With LDA, we obtain for K4CdP2 (R-3m, No. 166) (+1% uniaxial deformation along [0001]) an E_strained − E_unstrained of 0.410 meV atom⁻¹ and an axial stress under uniaxial loading (tensile positive) of 0.432 GPa. With PET-OMAD-S+D3(BJ) (machine-learned potential), we obtain for Sb2Te3 (R-3m, No. 166) (-1.5% uniaxial deformation along [11-20]) an E_strained − E_unstrained of 0.724 meV atom⁻¹ and an axial stress under uniaxial loading (tensile positive) of -0.516 GPa. Calculations on InGaAlN3 (P3m1, No. 156) (-2.25% biaxial strain parallel to (0001), zero out-of-plane strain) with MACE-MPA-0 (machine-learned potential) yield an E_strained − E_unstrained of 16.23 meV atom⁻¹ and a ⟨σ∥⟩ (tension positive) of -9.633 GPa. Calculations on MgZnGe2O6 (R3) (+4.5% biaxial strain in the (0001) plane, other dimensions held) with rigid-ion Morse (force field) yield an E_strained − E_unstrained of 59.03 meV atom⁻¹ and a ⟨σ∥⟩ (tension positive) of 19.36 GPa. Calculations on RuIr2NbO8 (Cmm2, No. 35) ((001)-plane biaxial strain: -0.5%) with SevenNet-l3i5 (machine-learned potential) yield an E_strained − E_unstrained of 0.434 meV atom⁻¹ and a ⟨σ∥⟩ (tension positive) of -1.259 GPa. Calculations on CdHgAsBr (R3m, No. 160) (-2.4% uniaxial deformation along [0001]) with GGA-PBE yield an E_strained − E_unstrained of 2.536 meV atom⁻¹ and an axial stress under uniaxial loading (tensile positive) of -0.996 GPa. With GFN1-xTB (tight binding), we obtain for GeSi2N4 (Imma, No. 74) (+1.2% uniaxial deformation along [100]) an E_strained − E_unstrained of 1.587 meV atom⁻¹ and an axial stress under uniaxial loading (tensile positive) of 4.449 GPa. With MACE-MPA-0 (machine-learned potential), we obtain for Sr2TiSnO6 (P4/mmm, No. 123) (+1% uniaxial deformation along [100]) an E_strained − E_unstrained of 0.928 meV atom⁻¹ and an axial stress under uniaxial loading (tensile positive) of 2.269 GPa. With PET-OMat-S (machine-learned potential), we obtain for Ti2NbRu4Al (R-3m, No. 166) (+1.6% biaxial strain parallel to (11-20), zero out-of-plane strain) an E_strained − E_unstrained of 11.10 meV atom⁻¹ and a ⟨σ∥⟩ (tension positive) of 7.222 GPa. With PET-OMat-S (machine-learned potential), we obtain for ordered TiSi0.75Ge0.25 (P2/m, No. 10) ((001)-plane biaxial strain: +1%) an E_strained − E_unstrained of 1.453 meV atom⁻¹ and a ⟨σ∥⟩ (tension positive) of 1.475 GPa. Calculations on m-Ni4B3 ((100)-plane biaxial strain: +1%) with CHGNet 0.3.0 (machine-learned potential) yield an E_strained − E_unstrained of 0.538 meV atom⁻¹ and a ⟨σ∥⟩ (tension positive) of 0.995 GPa. Calculations on β-Si3N4 (+0.8% uniaxial deformation along [0001]) with GFN1-xTB (tight binding) yield an E_strained − E_unstrained of 0.721 meV atom⁻¹ and an axial stress under uniaxial loading (tensile positive) of 2.535 GPa.